{"formula": "HfZrO4", "sg": "Pc", "case": "La on Hf's site next to Y on Hf's site, polar orthorhombic phase, Hf and Zr in alternate (001) planes, charge -1, spin 1/2, about C1 symmetry, nucleus: Zr with 7 O at 2.04 to 2.30 Å, 4.04 Å from the atom with the most spin", "xc": "PBEsol on HSE06 geometries", "remark": "this charge is never the stable one; the isotropic part is numerically unsure by about 3 MHz; the isotropic part lacks core polarization", "isotropic hyperfine parameter a for zirconium-91 [MHz]": -10.9}